{"compound": "Fe3Al2Si3", "space_group": "No. 2", "system": "Sn replacing Al (Sn_Al) (15-fold site), substitution level 1/8", "method": "r2SCAN+rVV10", "remark": "doubtful", "total magnetic moment per cell [μB]": 1, "maximum local spin moment [μB]": 0.960}
{"compound": "Pt3Pd", "space_group": "No. 194", "system": "(10-10) facet, 9.4 Å thin film", "method": "r2SCAN+D3(BJ)-ATM", "remark": "doubtful", "electronic DOS in a window of about ±0.2 eV centered on the Fermi energy [states/eV per atom]": 1.103}
{"compound": "Mn2FeCo", "space_group": "No. 160", "system": "(11-20) facet, 3.6 Å thin film", "method": "PBEsol", "remark": "doubtful: the cells may be in different spin or electronic states, so their differences needn't come from the stated change", "electronic DOS in a window of about ±0.2 eV centered on the Fermi energy [states/eV per atom]": 1.098, "spin polarization near the Fermi level [%]": 0.73}
{"compound": "Ga8Te3Se5", "space_group": "Cm", "system": "sheet, 2 layers", "method": "HISS", "remark": "doubtful", "conduction band minimum below the vacuum level [eV]": 3.92}